Simulation summary

tetragonal Na2AgAsS4 (I-4) by SevenNet-l3i5 (machine-learned potential) (remark: without LO-TO splitting) => highest zone-center phonon 357 cm⁻¹
ZrAg5 (P4/mmm) by EAM (force field) (remark: without LO-TO splitting) => highest zone-center phonon 191 cm⁻¹
hexagonal Ca2AgAuAs2 (P-6m2) by PET-MAD-S 1.6 (machine-learned potential) (remark: without LO-TO splitting) => highest zone-center phonon 223 cm⁻¹
tetragonal EuZnSbF (P4/nmm) by SevenNet-0 (machine-learned potential) (remark: without LO-TO splitting) => highest zone-center phonon 220 cm⁻¹
tetragonal Cu8P (I4/mmm) by SevenNet-0 (machine-learned potential) (remark: without LO-TO splitting) => highest zone-center phonon 197 cm⁻¹
cubic MgAg2Cu (Fm-3m) by MACE-MPA-0 (machine-learned potential) (remark: without LO-TO splitting) => highest zone-center phonon 230 cm⁻¹
Y3Ru2Zn (P4/mmm) by GGA-PBEsol (remark: without LO-TO splitting) => highest zone-center phonon 214 cm⁻¹
Y2Fe3Si (P63/mmc) by PET-OMat-S (machine-learned potential) (remark: without LO-TO splitting) => highest zone-center phonon 276 cm⁻¹
Co3Cu2Al2 (R3m) by EAM (force field) (remark: without LO-TO splitting) => highest zone-center phonon 298 cm⁻¹
tetragonal Hf5AlPb2 (I4/mcm) by GGA-PBEsol (remark: without LO-TO splitting) => highest zone-center phonon 356 cm⁻¹
trigonal Zr8NO2 (P-3m1) by SevenNet-0 (machine-learned potential) (remark: without LO-TO splitting) => highest zone-center phonon 466 cm⁻¹
hexagonal TiCuAl (P-6m2) by EAM (force field) (remark: doubtful: it relaxed to a cell whose proportions differ from the given one's by over 8%; without LO-TO splitting) => highest zone-center phonon 281 cm⁻¹
rhombohedral TiTa2Ru4Al (R-3m) by PET-MAD-S 1.6 (machine-learned potential) (remark: without LO-TO splitting) => highest zone-center phonon 272 cm⁻¹
orthorhombic Ti2VGe6 (C222) by PET-OMat-S (machine-learned potential) (remark: without LO-TO splitting) => highest zone-center phonon 283 cm⁻¹
tetragonal Ta4Ru5Zn (P4/mmm) by GGA-PBEsol (remark: without LO-TO splitting) => highest zone-center phonon 222 cm⁻¹
monoclinic Ge2Bi2Se5 (Cm) by PET-OMAD-S (machine-learned potential) (remark: without LO-TO splitting) => highest zone-center phonon 182 cm⁻¹
rhombohedral Sc2BiSe (R3m) by GGA-PBEsol (remark: without LO-TO splitting) => highest zone-center phonon 233 cm⁻¹
ZnInAsSe (R3m) by PET-MAD-S 1.6+D3(BJ) (machine-learned potential) (remark: without LO-TO splitting) => highest zone-center phonon 237 cm⁻¹
cubic MgRhNiIn (F-43m) by GGA-PBEsol (remark: without LO-TO splitting) => highest zone-center phonon 286 cm⁻¹
Ta8Co (I4/mmm) by PET-OMat-S (machine-learned potential) (remark: without LO-TO splitting) => highest zone-center phonon 167 cm⁻¹
rhombohedral La2IrAg (R-3m) by SevenNet-0 (machine-learned potential) (remark: without LO-TO splitting) => highest zone-center phonon 129 cm⁻¹
hexagonal Y3Cu2In3 (P-62m) by GGA-PBEsol (remark: without LO-TO splitting) => highest zone-center phonon 169 cm⁻¹
rhombohedral Pd2CuIn4 (R-3m) by SevenNet-l3i5 (machine-learned potential) (remark: without LO-TO splitting) => highest zone-center phonon 206 cm⁻¹
monoclinic Zn2Ge3O8 (C2/m) by MACE-MPA-0 (machine-learned potential) (remark: without LO-TO splitting) => highest zone-center phonon 693 cm⁻¹